Computed values

At the r2SCAN level, the (100) face of W2RuNi in I4/mmm (5.7 Å film) shows a density of states within about 0.2 eV of the Fermi level of 0.879 states/eV per atom.